Simulation summary

compound & symmetry & system & theory & cleavage energy E_cl [J/m^2] \\
\hline
CdCl2 & R-3m & isolated sheet, thickness of 3 layers & PBE+D3(BJ) & 0.20 \\
ordered Bi2Se2.5Te0.5 & C2/m & isolated sheet, thickness of 2 layers & PET-OMat-S+D3(BJ) (machine-learned potential) & 0.35 \\
ZrSeTe & P-3m1 & isolated sheet, thickness of 3 layers & DFT-LDA & 0.25 \\
HfSnSe4 & C2/m & isolated sheet, thickness of 2 layers & PBE+D3(BJ) & 0.39 \\
ZrAsBr & P3m1 & isolated sheet, 1-layer & PBE+D3(BJ) & 0.40 \\
ordered In0.5Ga0.5Se & R3m & isolated sheet, thickness of 2 layers & PBE+D3(BJ) & 0.31 \\
In3Ga3S2Se4 & Cm & isolated sheet, thickness of 2 layers & r2SCAN+D3(BJ) & 0.26 \\
Ga3Te2Se & Cm & isolated sheet, thickness of 2 layers & MACE-MPA-0+D3(BJ) (machine-learned potential) & 0.33 \\
MoSTe & R3m & isolated sheet, thickness of 4 layers & r2SCAN+D3(BJ) & 0.69 \\
Bi2InSbTe6 & Cm & sheet, 1 layer & PBE+D3(BJ) & 0.45 \\
Bi5SbTe9 & Cm & isolated sheet, thickness of 2 layers & rVV10 & 0.42 \\
ordered SnPtS1.5Se2.5 & Pm & isolated sheet, 1-layer & rVV10 & 0.38 \\